Within LAK on r2SCAN geometries, an O atom (bonded to 1 In, 1 Ga and 1 Zn; to 1 In and 2 Ga without the defect; 3.77 Å from the defect) at interstitial H (charge -1; as a hydroxyl; nearest metals Zn at 2.5 Å, Ga at 2.5 Å, Zn at 2.5 Å, In at 2.6 Å and In at 2.8 Å) in amorphous 3:1:1 indium-gallium-zinc oxide (remark: such values missed their lab check; a learned potential made the glass; it may ionize in a larger cell; metals trap two of the electrons, and in HSE06 such forms are almost never as stable as charge +1; includes a lasting rearrangement of the glass; the sign means little, as η is near 1) is found to have a ¹⁷O C_Q of -3.76 MHz.
An O atom (bonded to 4 Zn; 2.98 Å from the defect) at an O vacancy holding one H (charge +1; as H on metal; the missing O was bonded to 3 In and 1 Zn; nearest metals In at 2.1 Å, In at 2.3 Å, In at 2.4 Å, Zn at 2.4 Å and Zn at 3.0 Å) in amorphous InGaZnO4 was studied in LAK on r2SCAN geometries (remark: such values missed their lab check; a learned potential made the glass), where its ¹⁷O C_Q equals 3.34 MHz.
An O atom (bonded to 2 Ga and 1 Zn; to 1 In, 1 Ga and 1 Zn without the defect; 3.64 Å from the defect) at an O vacancy (charge 0; the missing O was bonded to 1 In and 3 Ga; nearest metals In at 1.8 Å, Ga at 2.0 Å, Ga at 2.3 Å, Ga at 2.3 Å and Zn at 3.5 Å) in amorphous 2:3:1 indium-gallium-zinc oxide was studied in HSE06 on r2SCAN geometries (remark: such values missed their lab check; a learned potential made the glass), where its ¹⁷O C_Q equals 5.17 MHz.
Within DFT-r2SCAN, an O atom (bonded to 3 Ga at 1.84 to 1.88 Å) (the lower in coupling of 2 such) in amorphous oxide of Ga and Zn in the atomic ratio 5:1 (quenched sample no. 1, free of defects) (remark: such values missed their lab check; a learned potential made the glass) is found to have a ¹⁷O C_Q of 5.44 MHz and an asymmetry parameter η of the electric field gradient tensor of 0.45.
Within r2SCAN with semicore states, an O atom (bonded to 2 Ga and 1 Zn at 1.85 to 1.96 Å) in amorphous 1:3:6 indium-gallium-zinc oxide (quenched sample no. 3, free of defects) (remark: such values missed their lab check; a learned potential made the glass) is found to have a ¹⁷O C_Q of 5.23 MHz.
An O atom (neighbours In at 2.02 Å (which has 6 O), In at 2.15 Å (7 O), In at 2.16 Å (5 O), In at 2.30 Å (4 O); 3.28 Å from the defect) at an O vacancy holding one H (charge -1; as H on metal; the missing O was bonded to 3 In and 1 Ga; nearest metals In at 2.0 Å, Ga at 2.1 Å, In at 2.2 Å, In at 2.4 Å and Ga at 3.2 Å) in amorphous oxide of In and Ga in the atomic ratio 1:1 was studied in LAK on r2SCAN geometries (remark: such values missed their lab check; a learned potential made the glass; it may ionize in a larger cell; metals trap two of the electrons, and in HSE06 such forms are almost never as stable as charge +1; the sign means little, as η is near 1), where its ¹⁷O C_Q equals -2.20 MHz and its asymmetry parameter η of the electric field gradient tensor equals 0.84.
Within LAK on r2SCAN geometries, an O atom (bonded to 1 Ga and 3 Zn at 1.92 to 2.39 Å) in amorphous Ga-Zn oxide (Ga:Zn = 1:2) (defect-free, quenched sample 1) (remark: such values missed their lab check; a learned potential made the glass) is found to have a ¹⁷O C_Q of -2.85 MHz.
An O atom (bonded to 2 Ga and 2 Zn; 3.75 Å from the defect) at interstitial H (charge +1; as a hydroxyl; nearest metals Ga at 2.4 Å, Ga at 2.4 Å, Ga at 2.7 Å, Ga at 2.8 Å and Ga at 3.2 Å) in amorphous 1:2:1 indium-gallium-zinc oxide was studied in DFT-r2SCAN (remark: such values missed their lab check; a learned potential made the glass; includes a lasting rearrangement of the glass), where its ¹⁷O C_Q equals 4.00 MHz and its asymmetry parameter η of the electric field gradient tensor equals 0.62.
An O atom (bonded to 2 In and 1 Ga; 2.79 Å from the defect) at interstitial H (charge -1; as H on metal; nearest metals In at 1.9 Å, In at 1.9 Å, Zn at 3.0 Å, Ga at 3.3 Å and In at 3.4 Å) in amorphous 2:2:1 indium-gallium-zinc oxide was studied in DFT-r2SCAN (remark: such values missed their lab check; a learned potential made the glass; usually not the lowest form at this charge; the sign means little, as η is near 1), where its ¹⁷O C_Q equals -3.98 MHz and its asymmetry parameter η of the electric field gradient tensor equals 0.90.
An O atom (bonded to 4 In; 3.90 Å from the defect) at an O vacancy (charge +2; the missing O was bonded to 2 In and 2 Zn; nearest metals Zn at 2.1 Å, In at 2.4 Å, In at 2.5 Å, Zn at 2.5 Å and In at 3.2 Å) in amorphous In-Ga-Zn oxide (In:Ga:Zn = 3:1:2) was studied in LAK on r2SCAN geometries (remark: such values missed their lab check; a learned potential made the glass), where its ¹⁷O C_Q equals -3.01 MHz.
Within HSE06 on r2SCAN geometries, an O atom (bonded to 2 In and 1 Ga; 2.61 Å from the defect) at an O vacancy holding two H (charge 0; as two H on metals; the missing O was bonded to 3 In and 1 Ga; nearest metals In at 2.2 Å, In at 2.2 Å, In at 2.2 Å, Ga at 2.3 Å and In at 3.1 Å) in amorphous 4:1:1 indium-gallium-zinc oxide (remark: such values missed their lab check; a learned potential made the glass) is found to have a ¹⁷O C_Q of 5.09 MHz.
An O atom (bonded to 2 In, 1 Ga and 2 Zn; to 2 In, 1 Ga and 1 Zn without the defect; 3.01 Å from the defect) at interstitial H (charge -1; as a hydroxyl; nearest metals Ga at 2.3 Å, Zn at 2.5 Å, Ga at 2.6 Å, In at 2.8 Å and In at 2.8 Å) in amorphous 3:2:1 indium-gallium-zinc oxide was studied in LAK on r2SCAN geometries (remark: such values missed their lab check; a learned potential made the glass; metals trap two of the electrons, and in HSE06 such forms are almost never as stable as charge +1; includes a lasting rearrangement of the glass), where its ¹⁷O C_Q equals 3.30 MHz.
Within r2SCAN with semicore states, an O atom (bonded to 2 Ga and 1 Zn at 1.86 to 1.99 Å) in amorphous In-Ga-Zn oxide (In:Ga:Zn = 1:3:2) (defect-free, quenched sample 3) (remark: such values missed their lab check; a learned potential made the glass) is found to have a ¹⁷O C_Q of 4.40 MHz.
An O atom (bonded to 2 In and 1 Ga; 3.41 Å from the defect) at interstitial H (charge -1; as H on metal; nearest metals Ga at 1.5 Å, Ga at 3.0 Å, In at 3.0 Å, Ga at 3.1 Å and Ga at 3.2 Å) in amorphous oxide of In and Ga in the atomic ratio 3:1 was studied in HSE06 on r2SCAN geometries (remark: such values missed their lab check; a learned potential made the glass; usually not the lowest form at this charge; the sign means little, as η is near 1), where its ¹⁷O C_Q equals -1.29 MHz.
Within LAK on r2SCAN geometries, an O atom (bonded to 2 In, 1 Ga and 1 Zn; 2.59 Å from the defect) at interstitial H (charge -1; as H on metal; nearest metals In at 1.9 Å, In at 2.0 Å, Ga at 2.8 Å, Ga at 3.0 Å and In at 3.1 Å) in amorphous 10:1:1 indium-gallium-zinc oxide (remark: such values missed their lab check; a learned potential made the glass; usually not the lowest form at this charge) is found to have a ¹⁷O C_Q of 3.19 MHz.
Within HSE06 on r2SCAN geometries, an O atom (bonded to 2 In and 2 Zn; 2.90 Å from the defect) at an O vacancy holding one H (charge +1; as H on metal; the missing O was bonded to 3 In; nearest metals In at 2.1 Å, In at 2.1 Å, In at 2.6 Å, In at 3.3 Å and Zn at 3.5 Å) in amorphous 2:1:2 indium-gallium-zinc oxide (remark: such values missed their lab check; a learned potential made the glass) is found to have a ¹⁷O C_Q of -2.20 MHz.
Within DFT-r2SCAN, an O atom (bonded to 3 In and 1 Zn; 3.90 Å from the defect) at interstitial H (charge -1; as a hydroxyl; nearest metals Zn at 2.4 Å, In at 2.4 Å, In at 2.8 Å, Zn at 3.0 Å and In at 3.0 Å) in amorphous oxide of In and Zn in the atomic ratio 1:2 (remark: such values missed their lab check; a learned potential made the glass; it may ionize in a larger cell; metals trap two of the electrons, and in HSE06 such forms are almost never as stable as charge +1) is found to have a ¹⁷O C_Q of -2.61 MHz and an asymmetry parameter η of the electric field gradient tensor of 0.36.
Within HSE06 on r2SCAN geometries, an O atom (neighbours Zn at 1.90 Å (which has 4 O), In at 2.13 Å (5 O), In at 2.15 Å (6 O); 2.57 Å from the defect) at interstitial H (charge -1; as H on metal; nearest metals Zn at 1.6 Å, In at 2.1 Å, In at 2.9 Å, In at 3.0 Å and In at 3.1 Å) in amorphous 4:2:3 indium-gallium-zinc oxide (remark: such values missed their lab check; a learned potential made the glass; usually not the lowest form at this charge) is found to have a ¹⁷O C_Q of 4.76 MHz and an asymmetry parameter η of the electric field gradient tensor of 0.64.
Within LAK on r2SCAN geometries, an O atom (bonded to 1 Ga and 2 Zn; 2.96 Å from the defect) at an O vacancy holding one H (charge -1; as H on metal; the missing O was bonded to 1 Ga and 2 Zn; nearest metals Zn at 1.6 Å, Zn at 1.7 Å, Zn at 2.1 Å, Zn at 2.2 Å and Zn at 3.3 Å) in amorphous 1:1:4 indium-gallium-zinc oxide (remark: such values missed their lab check; a learned potential made the glass; it may ionize in a larger cell; metals trap two of the electrons, and in HSE06 such forms are almost never as stable as charge +1; includes a lasting rearrangement of the glass) is found to have a ¹⁷O C_Q of 4.17 MHz.
An O atom (bonded to 2 In and 1 Zn at 1.93 to 2.12 Å) in amorphous In-Ga-Zn oxide (In:Ga:Zn = 5:1:6) (defect-free, quenched sample 4) was studied in r2SCAN with semicore states (remark: such values missed their lab check; a learned potential made the glass), where its ¹⁷O C_Q equals 4.94 MHz.
Within DFT-r2SCAN, an O atom (bonded to 2 In and 2 Ga; 3.31 Å from the defect) at interstitial H (charge -1; as a hydroxyl; nearest metals Ga at 2.3 Å, Ga at 2.5 Å, In at 2.7 Å, Ga at 2.9 Å and In at 3.1 Å) in amorphous oxide of In and Ga in the atomic ratio 1:2 (remark: such values missed their lab check; a learned potential made the glass; metals trap two of the electrons, and in HSE06 such forms are almost never as stable as charge +1) is found to have a ¹⁷O C_Q of -3.08 MHz and an asymmetry parameter η of the electric field gradient tensor of 0.86.
Within LAK on r2SCAN geometries, an O atom (bonded to 1 In and 2 Ga; 3.52 Å from the defect) at interstitial H (charge +1; as a hydroxyl; nearest metals In at 2.4 Å, Ga at 2.5 Å, In at 2.6 Å, Ga at 3.0 Å and Ga at 3.4 Å) in amorphous In-Ga oxide (In:Ga = 1:5) (remark: such values missed their lab check; a learned potential made the glass) is found to have a ¹⁷O C_Q of 5.41 MHz.
Within HSE06 on r2SCAN geometries, an O atom (bonded to 3 In; 3.94 Å from the defect) at interstitial H (charge -1; as H on metal; nearest metals In at 1.8 Å, In at 1.9 Å, In at 2.8 Å, In at 2.9 Å and In at 3.5 Å) in In₂O₃ (amorphous) (remark: such values missed their lab check; a learned potential made the glass; usually not the lowest form at this charge) is found to have a ¹⁷O C_Q of 4.71 MHz.
An O atom (bonded to 1 In, 1 Ga and 2 Zn; 2.62 Å from the defect) at interstitial H (charge -1; as H on metal; nearest metals In at 1.8 Å, Ga at 2.4 Å, In at 2.6 Å, In at 3.2 Å and Zn at 3.4 Å) in amorphous 2:1:1 indium-gallium-zinc oxide was studied in HSE06 on r2SCAN geometries (remark: such values missed their lab check; a learned potential made the glass; usually not the lowest form at this charge; includes a lasting rearrangement of the glass; the sign means little, as η is near 1), where its ¹⁷O C_Q equals -2.67 MHz.